Calculated properties

crystal & system & functional & remark & reaction energy for separately adsorbed reactants and products [eV] \\
\hline
transfer of one I atom from adsorbed cyclo[CH(SiI2)CHCHCHCH] to the surface, giving cyclo[CH(SiI)CHCHCHCH]*, on the silicon-terminated (110) facet of Mo5Si3 & - & r2SCAN+rVV10//rev-vdW-DF2 & not checked against measurements; a bond is so stretched that an adsorbate may be little more than its pieces & -0.98 \\
elementary step CHCHN* + * → C2H2* + N* on NiAl(100) with Al termination & - & r2SCAN+rVV10//rev-vdW-DF2 & not checked against measurements & -0.17 \\
the reaction CHC(O)O* + O* → CC(O)O* + OH* on Rh(100) & - & optB88-vdW//rev-vdW-DF2 & not checked against measurements & 0.10 \\
the reaction tmm* → CH2C(CH)CH2* + H* on Al/Ru-terminated RuAl(110) & tmm: trimethylenemethane & r2SCAN+rVV10//rev-vdW-DF2 & not checked against measurements; the slab's lower magnetic state isn't used & -0.18 \\